First-principles data

4H phase of LaYbO<sub>3</sub>, stress-free
functional: LDA
remark: not checked against measurements; the 4H hexagonal cell is probably only metastable; the 4H hexagonal cell's phonons weren't tested
energy relative to the perovskite phase: 660.5 meV per formula unit

amorphous Si<sub>2</sub>N<sub>2</sub>O substrate exposing 1.7 NH<sub>2</sub>, 3.4 OH and 3.4 NH sites per square nanometer, reaction O-H* + PCl3 → O-PCl2* + HCl, 1.18 nm² cell
functional: rev-vdW-DF2//r2SCAN+rVV10
remark: not checked against measurements; its edge-sharing tetrahedra may be unusually reactive; one patch of a glass that a learned potential made; the slab has a lower form
reaction energy (from the separated reactants to the separated products): -0.29 eV
reaction energy (from the separated reactants to the separated products, with the surface annealed): -0.40 eV

MoSi2-type CuHf<sub>2</sub>, r2SCAN structure
functional: LAK + Boltzmann transport with a constant relaxation time
remark: the same calculation in r2SCAN missed its lab check on Hall coefficients for a constant mean free path; a component's sign depends on the scattering that is assumed
ordinary weak-field Hall coefficient at 295 K (negative if electron-like) (field along a): 8.90 ×10⁻¹⁰ m³/C
ordinary weak-field Hall coefficient at 295 K (negative if electron-like) (field along c): 0.464 ×10⁻¹⁰ m³/C
ordinary weak-field Hall coefficient at 295 K (negative if electron-like) (averaged over directions): 6.09 ×10⁻¹⁰ m³/C

amorphous form of InGaZnO<sub>4</sub>, Zn atom (bonded to 4 O; to 5 O without the defect; 2.30 Å from the defect) at interstitial H (charge +1; as a hydroxyl; nearest metals Zn at 2.3 Å, Zn at 2.4 Å, Zn at 2.5 Å, In at 2.5 Å and In at 2.7 Å)
functional: r2SCAN
remark: such values missed their lab check; a learned potential made the glass
quadrupole coupling C_Q of ⁶⁷Zn: -21.0 MHz
field-gradient asymmetry η: 0.77

gaseous GaBr3(OMe2), name: tribromo(dimethyl ether)gallium
functional: ωB97X-D3(BJ)
Hirshfeld charge on the Ga atom: 0.36 e
Hirshfeld charge on each Br atom: -0.20 e
Hirshfeld charge on the dimethyl ether ligand: 0.26 e

Mo(110) (bare) against a-Si<sub>3</sub>N<sub>4</sub> terminated by NH<sub>2</sub> at 4.3 per nm² and NH at 4.3 per nm², initial uptake of Mo(CO)6 after the inhibitor hexafluoroacetylacetone (enol) (100 Pa; a layer with a one-molecule gap in each cell wherever it stays), precursor at 10 Pa
functional: transition-state theory on r2SCAN+rVV10 (no better than guessing on published processes)
remark: this method missed its lab check on sticking probabilities; first steps on ideal surfaces, not a film's selectivity; one patch of a glass that a learned potential made; the slab has a lower form; this approach missed its lab check on selectivity; uptake on Mo(110) is rough
log10 of the uptake rate on Mo(110) over that on Si3N4 (150 °C): 13.8
log10 of the uptake rate on Mo(110) over that on Si3N4 (250 °C): 11.8
log10 of the uptake rate on Mo(110) over that on Si3N4 (350 °C): 10.1

O interstitial in 3:1:1 (In:Ga:Zn) amorphous In-Ga-Zn oxide, at a site where it rests at charge 0 as a peroxide ion, with O bonded to Ga at 1.95 Å, Zn at 2.14 Å, In at 2.30 Å, and O bonded to Zn at 2.09 Å, In at 2.26 Å, In at 2.43 Å, Fermi level at the conduction band minimum, against ½O2
functional: HSE06 (relaxed in HSE06)
remark: a learned potential made the glass; not checked against measurements, and a related check on crystals missed; one site in one model; includes a lasting rearrangement of the glass
formation energy (charge -1): 0.59 eV
formation energy (charge -2): -0.66 eV

clean ruthenium (0001) surface, reaction Hf(NMe2)4 → C8H23HfN4* + H* (by C-H scission; Hf(NMe2)4 = tetrakis(dimethylamido)hafnium) at a full inhibitor layer of bis(dimethylamino)dimethylsilane (bound by SiMe2(NMe2)2 → SiC6H17N2* + ½ H2; 1.9 per nm²), 1.57 nm² cell
functional: rev-vdW-DF2//r2SCAN+rVV10
remark: not checked against measurements; the inhibitors move aside, over an unknown barrier
transition-state energy (relative to the separated reactants): 0.81 eV
activation barrier (from the adsorbed state): 1.39 eV
shift of the transition-state energy by the inhibitor (inhibited less uninhibited surface, each at its best site): 3.64 eV
reaction energy (from the separated reactants to the adsorbed products): 0.16 eV